First-principles data

Formula, Symmetry, System, Functional, Result
WPtNi intermetallic, "Imm2, no. 44", +1.2% shear deformation between [001] and [100], SevenNet-0 (machine-learned potential), strain energy per atom 0.141 meV atom⁻¹; shear stress σ_s 0.281 GPa
ordered MgIn0.5Ga1.5O4, "R-3m, no. 166", -1.6% (0001) biaxial strain, MACE-MPA-0 (machine-learned potential), strain energy per atom 5.852 meV atom⁻¹; average in-plane stress (tensile positive) -5.250 GPa
OsFe3B4, Pm, "+2% biaxial strain in the (001) plane, other dimensions held", PET-OMat-S (machine-learned potential), strain energy per atom 11.42 meV atom⁻¹; average in-plane stress (tensile positive) 10.12 GPa
InCuGa2O4 (indium copper gallium oxide), "P-6m2, no. 187", +0.8% (10-10) biaxial strain, MACE-MPA-0+D3(BJ) (machine-learned potential), strain energy per atom 1.449 meV atom⁻¹; average in-plane stress (tensile positive) 2.347 GPa
ordered Ta0.5Nb0.5Ru, "P4mm, no. 99", +3% (110) biaxial strain, PET-OMat-S (machine-learned potential), strain energy per atom 22.68 meV atom⁻¹; average in-plane stress (tensile positive) 6.955 GPa
GaAlP2, P-4m2, +0.75% uniaxial strain along [100], GFN1-xTB (tight binding), strain energy per atom 0.368 meV atom⁻¹; uniaxial stress (tension positive) 0.729 GPa
V2GaO4 (vanadium gallium oxide), "Fd-3m, no. 227", +1% (110) biaxial strain, PET-MAD-S 1.6 (machine-learned potential), strain energy per atom 1.691 meV atom⁻¹; average in-plane stress (tensile positive) 2.729 GPa
AsFeO3, R3m, +2.25% shear strain between [1-100] and [0001], CHGNet 0.3.0 (machine-learned potential), strain energy per atom 0.201 meV atom⁻¹; shear stress σ_s 0.200 GPa
HfZr5N6, P-6m2, "+3.6% biaxial strain in the (10-10) plane, other dimensions held", PET-MAD-S 1.6 (machine-learned potential), strain energy per atom 54.08 meV atom⁻¹; average in-plane stress (tensile positive) 18.30 GPa
Hf3ZrO8, Pmm2, "+3% biaxial strain in the (010) plane, other dimensions held", PET-OMat-S+D3(BJ) (machine-learned potential), strain energy per atom 22.09 meV atom⁻¹; average in-plane stress (tensile positive) 9.652 GPa
GeSiN2O, "Cm, no. 8", "under biaxial strain of -3.6% in the (001) plane, other dimensions fixed", PET-MAD-S 1.6 (machine-learned potential), strain energy per atom 33.22 meV atom⁻¹; average in-plane stress (tensile positive) -11.99 GPa
SnPtS4 (tin platinum sulfide), -, "sheet, in-plane strain: +1%, biaxial", GGA-PBE, "strain energy per atom 2.016 meV atom⁻¹; average in-plane stress σ_2D (+ tensile, − compressive) 0.946 N/m"